First-principles data

Formula	Space group	System	Functional	Remark	Result
zinc blende ZnTe	-	point defect Sb$_\text{Zn}$, charge +1, no free-carrier scattering, 1e20 defects/cm³	r2SCAN + T-matrix and Boltzmann transport	this method missed its lab check on dopants that give free carriers; the defect's scattering is probably a little low	mean phonon-defect scattering rate (0.5 THz) 1.6 ns⁻¹; mean phonon-defect scattering rate (1 THz) 210 ns⁻¹; mean phonon-defect scattering rate (1.5 THz) 66 ns⁻¹; mean phonon-defect scattering rate (2 THz) 39 ns⁻¹
AlHI(ads) → AlI(ads) + H(ads) on Al-terminated D023-ZrAl$_3$(110)	-	-	optB88-vdW//rev-vdW-DF2	this method puts whole depositions too far uphill	reaction energy (each species adsorbed separately) 0.11 eV
bare W(110) slab	-	Br atom (in Br2Ti; bonded to Ti, and to W of the surface; one of 2 alike) of reacted TiBr4 (split into Br2Ti (on W) and 2 × Br (on W)), coverage 0.88 per nm²	r2SCAN on r2SCAN+rVV10 geometries	other products may be lower	Bader charge of Br (ground state) -0.60 e; Bader charge of Br (with the core hole, counting its charge) -0.05 e; adsorbate's gain of Bader electrons with the core hole (which overstates the charge transfer) 0.65
amorphous ternary oxide containing indium and zinc in a mole ratio of 2 to 1	-	O atom (bonded to 3 In; 3.52 Å from the defect) at interstitial H (charge -1; as H on metal; nearest metals In at 1.7 Å, Zn at 1.8 Å, In at 2.1 Å, In at 3.3 Å and In at 3.4 Å)	HSE06 on r2SCAN geometries	such values missed their lab check; a learned potential made the glass; usually not the lowest form at this charge	quadrupole coupling C_Q of ¹⁷O 4.72 MHz
C_Si near the SiO$_2$/4H-SiC polar-face interfaces (model 3)	-	1.6 Å into the 4H-SiC from interface 2, the C face, (000-1), of 4H-SiC against SiO2, at a site bonded to 4 C	HISS	one site in one model; a metastable level in HSE06; includes a wider rearrangement of the stack; the same calculation in HSE06 missed its lab check	transition level above valence band of 4H-SiC (-1/-2) 3.40 eV
aqueous complexation reaction [Fe(NH$_2$OH)(H$_2$O)$_5$]2+ + NH$_2$OH = [Fe(NH$_2$OH)$_2$(H$_2$O)$_4$]2+ + H$_2$O	-	ligand, in any protonation state: hydroxylamine	ωB97M-V/C-PCM//B3LYP-D4 with no outer waters	the same calculation in ωB97M-V/SMD missed its lab check	log10 of the binding constant at 25 °C 2.6
ordered Ga$_{0.5}$Al$_{0.5}$Sb	P$\bar{4}$m2	point defect Mg$_\text{Al}$, an ordered alloy	r2SCAN+rVV10	-	Bader charge of the Mg atom (defect charge -1) 1.54 e
clean GaAs(110)	-	reaction As(CH3)3(g) → As(CH3)2* + CH3* (dissociative adsorption; As(CH3)2 goes to the As atom and CH3 to the Ga atom) at two bonded surface atoms (bare Ga and bare As), 1.35 nm² cell	RPBE//r2SCAN+rVV10	not checked against measurements	adsorption energy before reaction (negative if bound) -0.17 eV; reaction energy (from the separated reactants to the product) 0.11 eV
amorphous ternary oxide containing gallium and zinc in a mole ratio of 5 to 1	-	O atom (neighbours Ga at 1.83 Å (which has 4 O), Ga at 1.91 Å (4 O), Zn at 2.00 Å (5 O); 2.59 Å from the defect) at an O vacancy (charge 0; the missing O was bonded to 3 Ga; nearest metals Ga at 1.5 Å, Ga at 1.8 Å, Ga at 2.4 Å, Zn at 3.2 Å and Ga at 3.5 Å), 1 eV broadening, energy scale calibrated to ZnO's measured peak	r2SCAN with half a core hole	not checked against measurements; a learned potential made the glass	peak cross-section of the O K-edge absorption (1st of 5 peaks) 1.04 Mb; peak cross-section of the O K-edge absorption (2nd of 5 peaks) 1.18 Mb; peak cross-section of the O K-edge absorption (3rd of 5 peaks) 0.63 Mb; peak cross-section of the O K-edge absorption (4th of 5 peaks) 0.64 Mb; peak cross-section of the O K-edge absorption (5th of 5 peaks) 0.48 Mb
CH$_3$OH* → CH$_3$O* + H* on Mo(110) already carrying 4.5 × 10¹⁴ N(CH$_3$)$_2$/cm²	-	1.12 nm² cell	harmonic transition-state theory on RPBE//rev-vdW-DF2	the layer rearranges into a higher form than its reference, and a lower one may exist	log10 of the backward rate constant in s⁻¹ (300 °C, per site at unit coverages) -1.2
hydroxylated (101) face of α-cristobalite (SiO$_2$) bearing 4.9 Q³ silanols per nm²	-	etch step (*NH)SiF3 + HCl(g) → *NH2 + SiClF3(g) (HCl breaking the last Si-N back bond), 1.63 nm² cell	HSE06-D3(BJ)//r2SCAN+rVV10 with a ωB97M-V cluster correction	not checked against measurements; the reference surface relaxed to a lower form	adsorption energy before reaction (negative if bound) -0.40 eV; reaction energy (from the separated reactants to the separated products) 0.06 eV; reaction energy (from the separated reactants to the adsorbed products, before desorption) -0.25 eV; desorption energy of the gaseous product 0.31 eV
rhombohedral Sb2Te3	R-3m	Sn on Te's site, on the 6c site with 3 Sb neighbours at a mean 3.00 Å	HSE06	-	distance from the Sn atom to its nearest neighbour, Sb (charge 0) 2.98 Å; displacement of the Sn atom from the lattice site (charge 0) 0.48 Å
tungsten monocarbide (WC)	P$\bar{6}$m2	He$_\text{i}$ migration, at the highest saddle for diffusion in three dimensions, He next to 1 C and 2 W, host C displaced off the lattice sites	r²SCAN	rough, from a coarse k-mesh	relaxation volume 6.4 Å³
gas-phase protolysis Pt(CH3)3Cp + HI → Pt(CH3)2CpI + CH4	-	-	transition-state theory with Eckart tunneling on ωB97M-V//ωB97X-D3(BJ)	this method missed its lab check on rates	log10 of the rate constant in cm³ molecule⁻¹ s⁻¹ (100 °C, high-pressure limit) -27.9; log10 of the rate constant in cm³ molecule⁻¹ s⁻¹ (200 °C, high-pressure limit) -25.0; log10 of the rate constant in cm³ molecule⁻¹ s⁻¹ (300 °C, high-pressure limit) -23.1; log10 of the rate constant in cm³ molecule⁻¹ s⁻¹ (400 °C, high-pressure limit) -21.7
initially clean Cu(110) surface with Cl at a coverage of 11.2 × 10¹⁴ cm⁻²	-	recoil ejection of Cl from the surface, kick along the outward normal to the Cl atom, which has 2 Cl-Cu bonds to the surface and is outermost, 0.72 nm² cell at 0 K, one trajectory after a recoil of 4.817 eV	r2SCAN molecular dynamics	-	greatest force pulling the Cl back 1.83 eV/Å; rise of the Cl at the greatest force 0.96 Å; angle of its flight from the normal (as the Cl comes clear) 32 degrees; kinetic energy of its lateral motion (as the Cl comes clear) 0.36 eV; kinetic energy of the slab (as the Cl comes clear) 0.34 eV; largest displacement in the slab (as the Cl comes clear) 0.57 Å
zinc blende boron monophosphide	F$\bar{4}$3m	point defect Pd$_\text{B}$	r2SCAN with HSE06 band edges	a charge may not be stable	highest stable charge 2 e
rearranged form of bare monoclinic HfO2(001), then modified (added HCl: 0.9 per nm²)	-	recoil ejection of OH from the surface, kick along the outward normal to the group OH as a whole, which has 2 O-Hf bonds to the surface and whose O lies 0.94 Å below the highest atom, 1.06 nm² cell at 0 K, one trajectory after a recoil of 7.646 eV	r2SCAN molecular dynamics	-	rise of the OH (at 5.94 fs) 0.54 Å; rise of the OH (at 12.77 fs) 1.07 Å; rise of the OH (at 21.07 fs) 1.58 Å; rise of the OH (at 30.07 fs) 2.02 Å; rise of the OH (at 43.57 fs) 2.55 Å; rise of the OH (at 57.02 fs) 3.01 Å
amorphous InGaZnO4 with 6.9 OH per nm²	-	Al atom (in C3H7AlO; bonded to O, and to 3 O of the surface) of the adsorbed product of the step O-H* + O-AlMe(OiPr)* → (O)2Al(OiPr)* + CH4 (earlier: AlMe2(OiPr) monomer binds at O-H and loses Me as CH4), coverage 0.86 per nm²	PBEsol ΔSCF on r2SCAN+rVV10 geometries	its lab check passed, but had no case like this; one small patch, and a learned potential made the glass; the surface is metastable, as it has a lower form; its calibration, in a metal, may not carry over; the product may have lower forms	core-level Al 2p3/2 binding energy (from the vacuum level of the adsorbate-free surface, calibrated to one measured line) 78.79 eV
Gd-doped antipolar orthorhombic Pbca HfO$_2$ with 6.25% Gd on the cation sites and 1.56% charge-compensating O vacancies on the O sites	-	clamped to the polar phase's (111) plane at +2% biaxial strain, in its own lowest orientation, one quasi-random Hf30Gd2O63 cell	HSE06 on r2SCAN+rVV10 geometries	not checked against measurements; 4f levels left out	theoretical band gap (counting any defect levels) 5.65 eV
bilayer of a-Al$_2$O$_3$ on top of a-InGaZnO$_4$	-	Al atom (bonded to 3 O at 1.73 to 1.74 Å and 1 Cl at 2.18 Å; bonded to the added Cl; 3.9 Å into the amorphous Al2O3 from the interface) at an O vacancy with added Cl (charge +1; 2.1 Å into the amorphous Al2O3 from the interface) in a stack	r2SCAN ΔSCF on HSE06 geometries	atoms' shifts narrowly missed their lab check; one small model of the interface; includes a wider rearrangement of the stack; the frozen core made Al's shifts 12% off in test molecules	core-level Al 2p binding-energy shift (relative to the mean line inside the amorphous Al2O3 without the defect) 0.30 eV
cubic yttrium(III) oxide	-	Al$_\text{Y}$–F$_\text{O}$, in its lowest form at each charge	HSE06	the supercell may bias an open shell's anisotropy; not checked against measurements	slope of the formation energy with tensile biaxial strain in the (001) plane (charge 0, minimum over orientations) 82 meV/%; slope of the formation energy with tensile biaxial strain in the (001) plane (charge 0, maximum over orientations) 106 meV/%; slope of the formation energy with tensile strain under uniaxial stress along [110] (charge 0, minimum over orientations) 13 meV/%; slope of the formation energy with tensile strain under uniaxial stress along [110] (charge 0, maximum over orientations) 61 meV/%
a shorted capacitor of wurtzite Al0.86Sc0.14N (0001) between Co(0001) electrodes	-	8 cation planes thick, ordered alloy with zigzag chains of the rarer cation, hcp Co strained to fit the film, abrupt single-domain model	HSE06 band edges on the r2SCAN+rVV10 line-up	this method missed its lab check; an electrode reconstructed	electron barrier (interface that the polarization points away from) 2.14 eV; electron barrier (interface that the polarization points toward) 2.33 eV; hole barrier (interface that the polarization points away from) 2.70 eV; hole barrier (interface that the polarization points toward) 2.51 eV
fluorinated ($\bar{1}$11)-oriented slab of monoclinic ZrO$_2$ with 18.0 × 10¹⁴ fluorine atoms per cm²	-	reaction Zr* + 4 F* + 2 Hacac(g) → Zr vacancy + ZrF2(acac)2(g) + 2 HF(g) at a top Zr atom (originally bonded to 6 F; already out on the surface, 6.4 Å from its lattice site), in a rebuilt form of the surface, 1.33 nm² cell	r2SCAN+rVV10	this method missed its lab check on which materials etch; the last uptake includes an O atom's return to its site; the surface has many rebuilt forms, and lower ones may exist; the surface is metastable, as it has a lower form	overall reaction energy per atom removed 2.10 eV
N2H4 on Ru(10-15) in the presence of preadsorbed Cp (1.8 × 10¹⁴ cm⁻²)	-	1.69 nm² cell	r2SCAN+rVV10//rev-vdW-DF2	the same calculation in rev-vdW-DF2 missed its lab check on clean surfaces	adsorption energy (negative if bound) -1.92 eV
N on O's site near the interface of amorphous HfO2 on amorphous In3GaZn2O8	-	0.5 Å into the amorphous In3GaZn2O8 from interface 1, at a site bonded to 1 Ga + 1 Hf + 1 Zn	HSE06	one site in one model	net spin moment (charge state +3) 2 μB; length of the N atom's shortest bond, to O (charge state +3) 1.236 Å; intrinsic atomic orbital (IAO) charge of the N atom (charge state +3) -0.17 e; largest Hirshfeld spin of one atom, on N (charge state +3) 1.15 μB
amorphous ternary oxide containing indium and gallium in a mole ratio of 1 to 5	-	O atom (bonded to 1 In and 2 Ga; 3.15 Å from the defect) at an O vacancy holding one H (charge +1; as H on metal; the missing O was bonded to 1 In and 2 Ga; nearest metals Ga at 1.9 Å, Ga at 2.1 Å, In at 2.2 Å, Ga at 3.6 Å and Ga at 3.6 Å)	r²SCAN	such values missed their lab check; a learned potential made the glass; the sign means little, as η is near 1	quadrupole coupling C_Q of ¹⁷O -5.49 MHz; field-gradient asymmetry η 0.98
Hf(NH$_3$)Cl$_3$* dissociation into HfCl$_3$* and NH$_3$* on the Hf/N-terminated HfN(100) surface	-	-	rev-vdW-DF2	this method puts whole depositions too far uphill	reaction energy (each species adsorbed separately) 0.16 eV
BAs:Si (F-43m, [Si] = 2.3×10²¹ cm⁻³, 6.25% of the As sublattice)	-	periodic array of neutral dopants, at the undoped r2SCAN lattice, no spin-orbit coupling	r²SCAN	the same calculation in HSE06 missed its lab check	theoretical change in the band gap (undoped host with as many holes in jellium) 0.038 eV; optical effective mass (undoped host with as many holes in jellium) 0.381 m_e; unscreened plasma energy (undoped host with as many holes in jellium) 2.87 eV
the reaction SiH3CH3* → SiH2CH3* + H* on Si-terminated tetragonal MoSi2(112) precovered with 4.0 N(CH3)2 per nm²	-	1.24 nm² cell	harmonic transition-state theory on optB88-vdW//rev-vdW-DF2	the same calculation in rev-vdW-DF2 missed its lab check on clean surfaces' barriers; the barrier may be too high, as the path starts above the reactants' lowest state; the saddle has no imaginary mode on a rigid slab; the barrier may be too low, as DFT didn't follow the whole path	log10 of the forward rate constant in s⁻¹ (200 °C) -0.7; log10 of the forward rate constant in s⁻¹ (300 °C) 1.3; log10 of the forward rate constant in s⁻¹ (400 °C) 2.7; log10 of the backward rate constant in s⁻¹ (300 °C, per site at unit coverages) 0.0; log10 of the reaction probability per collision from the gas (300 °C, if the layer doesn't block it) -10.6
amorphous ternary oxide containing indium and zinc in a mole ratio of 1 to 1	-	In atom (bonded to 5 O; 3.93 Å from the defect) at an O vacancy with one H 2.0 Å away (charge -1; as H on metal; the missing O was bonded to 1 In and 3 Zn; the metals nearest to the vacant site are In at 1.6 Å, Zn at 1.9 Å, Zn at 2.1 Å, Zn at 2.6 Å and Zn at 3.3 Å)	HSE06 on r2SCAN geometries	such values missed their lab check, which had only other elements; a learned potential made the glass; it may ionize in a larger cell; metals trap two of the electrons, and in HSE06 such forms are almost never as stable as charge +1; the sign means little, as η is near 1	quadrupole coupling C_Q of ¹¹⁵In -181 MHz
S-decorated O vacancy near the interface of amorphous SiO$_2$ on amorphous InGaZnO$_4$	-	0.3 Å into the amorphous SiO2 from interface 1	r²SCAN	one site in one model; a metastable level in HSE06; includes a wider rearrangement of the stack; its depth differs with its charge; the same calculation in HSE06 missed its lab check	transition level above valence band of amorphous InGaZnO4 (+2/+1) 1.04 eV
an extra Au atom in amorphous SiO2	-	mean over cells' lowest sites	r2SCAN+rVV10 on r2SCAN geometries	not checked against measurements; a learned potential made the glass; inside a band	transition level above valence band (+2/+1) -0.64 eV